With MS0, we obtain for Pb3Hg3SeTe2S3 (Cm) (remark: doubtful: it includes the strain energy of another functional's geometry) an enthalpy of mixing ΔH_mix from the Cm end members Pb3Hg3SeTe5 and Pb3Hg3SeS5 of 37.67 meV per atom.